DFT results

wurtzite-derived Mg2SbN3 (space group #36); DFT (r2SCAN); smallest commensurate supercell area on GaN(0001) with strain ≤ 2%: 176 Å²; epitaxial strain on GaN(0001) (best simple match): 6.9 %
La3Ni3Ga (space group #63); DFT (r2SCAN); smallest commensurate supercell area on GaN(0001) with strain ≤ 2%: 228 Å²; epitaxial strain on GaN(0001) (best simple match): 23.7 %
KOCN (space group #46); DFT (r2SCAN); smallest commensurate supercell area on GaN(0001) with strain ≤ 2%: 140 Å²; epitaxial strain on GaN(0001) (best simple match): 8.6 %